Simulation summary

We ran DFT (r2SCAN) on grain-boundary diffusion of O in the bcc W Σ13 (431)[1̄11] symmetric tilt boundary (remark: this method missed its lab check) and found that its segregation energy from its most stable site in bulk W (negative if bound) is -3.07 eV.